At the PBEsol level, 2H-SiGe shows an energy relative to the I-4m2 phase of -185.7 meV/atom.

According to PBEsol, PbSn (R-3m) (remark: doubtful: it includes the strain energy of another functional's geometry) has an energy relative to the I-4m2 phase of -62.52 meV/atom.

According to PBEsol, SnGe (P63/mmc, hexagonal) (remark: doubtful: it includes the strain energy of another functional's geometry) has an energy relative to the I-4m2 phase of 46.60 meV/atom.

According to BKS (force field), stishovite (silica) (P42/mnm, tetragonal) has an energy relative to the I-4m2 phase of -340.2 meV/atom.

According to MACE-MPA-0 (machine-learned potential), GeSb2Te4 (GST124) (R-3m, rhombohedral) (remark: doubtful: it includes the strain energy of another functional's geometry) has an energy relative to the I-4m2 phase of 24.92 meV/atom.

At the r2SCAN+D3(BJ)-ATM level, TiVO4 (Pmn21, orthorhombic) (remark: doubtful: it includes the strain energy of another functional's geometry) shows an energy relative to the I-4m2 phase of -22.73 meV/atom.

At the rev-vdW-DF2 level, GeSb2Se4 (R-3m, rhombohedral) shows an energy relative to the I-4m2 phase of 105.6 meV/atom.